Simulation summary

PBEsol gives WO2 (P4_2/mnm, No. 136) (same cell size and shape as ZrO2) a nearest-neighbor distance averaged over all atoms of 2.041 Å and a mean distance d_avg of the 6 nearest atoms from the W site of 2.105 Å.

PBE+D3(BJ) predicts that Sn3SiS8 (P-3m1, No. 164) (same cell size and shape as Sn3SiSe8) has a nearest-neighbor distance averaged over all atoms of 2.574 Å and a mean distance d_avg of the 3 nearest atoms from the S site of 2.574 Å.

PBE gives V8Al2C3N3 (P3m1, No. 156) (same cell size and shape as Ti8Al2C3N3) a nearest-neighbor distance averaged over all atoms of 2.182 Å and a d_avg (V site to first-shell neighbours) of 2.106 Å.

PBEsol gives TaVO5 (Cm, No. 8) (same cell size and shape as TaNbO5) a nearest-neighbor distance averaged over all atoms of 1.821 Å and a mean distance d_avg of the 6 nearest atoms from the V site of 1.984 Å.

PBE+D3(BJ) predicts that ZrTiSe4 (P2/m, No. 10) ((100) biaxial strain, ε_∥ = +3%, ε_⊥ = 0) has a nearest-neighbor distance averaged over all atoms of 2.609 Å, a shortest bond length from Zr to its first coordination sphere of 2.688 Å and a longest Zr–X distance (X = first-shell neighbor) of 2.690 Å.

PBE predicts that Sc2Ga2AlN5 (I4mm, No. 107) (same cell size and shape as Sc2In2AlN5) has a nearest-neighbor distance averaged over all atoms of 2.134 Å and a mean distance d_avg of the 6 nearest atoms from the Ga site of 2.239 Å.

PBEsol gives cubic perovskite SrTiO3 (uniaxially strained by +1.6% along [110], zero transverse strain) a nearest-neighbor distance averaged over all atoms of 2.114 Å, a shortest bond length from Ti to its first coordination sphere of 1.946 Å and a longest Ti–X distance (X = first-shell neighbor) of 1.962 Å.

PBE gives Hg4S2SeTe (P3m1, No. 156) ((11-20) biaxial strain, ε_∥ = -3%, ε_⊥ = 0) a nearest-neighbor distance averaged over all atoms of 2.600 Å, a shortest bond length from S to its first coordination sphere of 2.532 Å and a longest S–X distance (X = first-shell neighbor) of 2.616 Å.

PBEsol predicts that MoSi2-type Au2Al (I4/mmm, No. 139) (uniaxially strained by -3% along [001], zero transverse strain) has a nearest-neighbor distance averaged over all atoms of 2.702 Å, a shortest bond length from Al to its first coordination sphere of 2.710 Å and a longest Al–X distance (X = first-shell neighbor) of 3.323 Å.

PBEsol predicts that FeCoNi2 (Pmma, No. 51) (same cell size and shape as FePtNi2) has a nearest-neighbor distance averaged over all atoms of 2.545 Å and a mean distance d_avg of the 12 nearest atoms from the Co site of 2.565 Å.

PBEsol predicts that BaSrZr2O6 (Pmm2) (-1.5% uniaxial strain along [010], other dimensions held) has a nearest-neighbor distance averaged over all atoms of 2.197 Å, a shortest bond length from Sr to its first coordination sphere of 2.705 Å and a longest Sr–X distance (X = first-shell neighbor) of 3.204 Å.

PBEsol predicts that CoNi3 (R-3m, No. 166) ((0001) biaxial strain, ε_∥ = +3%, ε_⊥ = 0) has a nearest-neighbor distance averaged over all atoms of 2.471 Å, a shortest bond length from Ni to its first coordination sphere of 2.464 Å and a longest Ni–X distance (X = first-shell neighbor) of 2.518 Å.

PBEsol gives AlIn3P4 (P-43m) (+2% uniaxial strain along [110], other dimensions held) a nearest-neighbor distance averaged over all atoms of 2.458 Å, a shortest bond length from In to its first coordination sphere of 2.548 Å and a longest In–X distance (X = first-shell neighbor) of 2.562 Å.

PBEsol gives CdGa2O4 (Cc, No. 9) (same cell size and shape as PbGa2O4) a nearest-neighbor distance averaged over all atoms of 1.897 Å and a mean distance d_avg of the 5 nearest atoms from the Cd site of 2.418 Å.

PBEsol gives LaScAl2O6 (Imm2) (+4.5% biaxial strain in the (010) plane, other dimensions held) a nearest-neighbor distance averaged over all atoms of 2.003 Å, a shortest bond length from Sc to its first coordination sphere of 2.170 Å and a longest Sc–X distance (X = first-shell neighbor) of 2.292 Å.

PBE gives PdPtGeSi (Pm) (on the lattice of NiPtGeSi) a nearest-neighbor distance averaged over all atoms of 2.425 Å and a mean distance d_avg of the 10 nearest atoms from the Pd site of 2.651 Å.

r²SCAN predicts that Pb4SSeTe2 (Pmm2, No. 25) ((010) biaxial strain, ε_∥ = +1.6%, ε_⊥ = 0) has a nearest-neighbor distance averaged over all atoms of 3.071 Å, a shortest bond length from Se to its first coordination sphere of 3.025 Å and a longest Se–X distance (X = first-shell neighbor) of 3.222 Å.

PBEsol predicts that AlB2-type ScB2 (P6/mmm, No. 191) (uniaxially strained by -1.5% along [1-100], zero transverse strain) has a nearest-neighbor distance averaged over all atoms of 2.014 Å, a shortest bond length from B to its first coordination sphere of 1.778 Å and a longest B–X distance (X = first-shell neighbor) of 1.797 Å.

PBE predicts that RuCoPdNi (Pmmm, No. 47) (same cell size and shape as FeCoPdNi) has a nearest-neighbor distance averaged over all atoms of 2.566 Å and a mean distance d_avg of the 12 nearest atoms from the Ru site of 2.596 Å.

PBE gives VRuO4 (Cmmm) (+2.4% uniaxial strain along [001], other dimensions held) a nearest-neighbor distance averaged over all atoms of 1.937 Å, a shortest bond length from V to its first coordination sphere of 1.923 Å and a longest V–X distance (X = first-shell neighbor) of 1.927 Å.

PBEsol gives LaZn (Pm-3m) (on the lattice of YZn) a nearest-neighbor distance averaged over all atoms of 3.050 Å and a mean distance d_avg of the 8 nearest atoms from the La site of 3.050 Å.

PBE gives Ba2SnTiO6 (P4/mmm) (+4.5% biaxial strain in the (001) plane, other dimensions held) a nearest-neighbor distance averaged over all atoms of 2.253 Å and a shortest bond length from Ti to its first coordination sphere of 2.063 Å.

PBE predicts that Fe3Co4Pd5 (Pmmm, No. 47) (same cell size and shape as Fe3Co4Ni5) has a nearest-neighbor distance averaged over all atoms of 2.469 Å and a mean distance d_avg of the 12 nearest atoms from the Pd site of 2.514 Å.

PBEsol gives a freestanding sheet of CdSnS3 (under an in-plane biaxial strain of +1.5%) a nearest-neighbor distance averaged over all atoms of 2.548 Å, a thickness t measured between outermost atomic centres of 6.091 Å, a shortest bond length from Sn to its first coordination sphere of 2.616 Å and a longest Sn–X distance (X = first-shell neighbor) of 2.670 Å.

PBEsol gives TiV (Pmmn, No. 59) (same cell size and shape as TiTa) a nearest-neighbor distance averaged over all atoms of 2.740 Å and a mean distance d_avg of the 12 nearest atoms from the V site of 2.918 Å.

PBEsol gives Al3C2Si (P63/mmc) (on the lattice of Ti3C2Si) a nearest-neighbor distance averaged over all atoms of 2.161 Å and a d_avg (Al site to first-shell neighbours) of 2.079 Å.

PBEsol gives a sheet of Nb2S3Se a nearest-neighbor distance averaged over all atoms of 2.477 Å, a thickness t measured between outermost atomic centres of 3.277 Å, a unit-cell parameter a of 3.332 Å, a lattice parameter b of 5.772 Å and a mean distance d_avg of the 6 nearest atoms from the Nb site of 2.492 Å.

PBE gives Ba2TiZrO6 (P4/mmm, No. 123) (same cell size and shape as Pb2TiZrO6) a nearest-neighbor distance averaged over all atoms of 2.175 Å and a mean distance d_avg of the 12 nearest atoms from the Ba site of 2.884 Å.

PBE predicts that Li3TlTe3 (Pm-3m, No. 221) ((111) biaxial strain, ε_∥ = +1%, ε_⊥ = 0) has a nearest-neighbor distance averaged over all atoms of 3.033 Å, a shortest bond length from Tl to its first coordination sphere of 3.033 Å and a longest Tl–X distance (X = first-shell neighbor) of 3.033 Å.

PBEsol gives Sc3AlN4 (I4/mmm, No. 139) ((001) biaxial strain, ε_∥ = +1%, ε_⊥ = 0) a nearest-neighbor distance averaged over all atoms of 2.149 Å, a shortest bond length from N to its first coordination sphere of 2.087 Å and a longest N–X distance (X = first-shell neighbor) of 2.265 Å.

LDA gives InGaPAs (R3m, No. 160) ((0001) biaxial strain, ε_∥ = +2.4%, ε_⊥ = 0) a nearest-neighbor distance averaged over all atoms of 2.478 Å, a shortest bond length from In to its first coordination sphere of 2.547 Å and a longest In–X distance (X = first-shell neighbor) of 2.578 Å.

PBEsol predicts that AsGa2AlP4 (P-4m2, No. 115) (same cell size and shape as InGa2AlP4) has a nearest-neighbor distance averaged over all atoms of 2.389 Å and a mean distance d_avg of the 4 nearest atoms from the As site of 2.503 Å.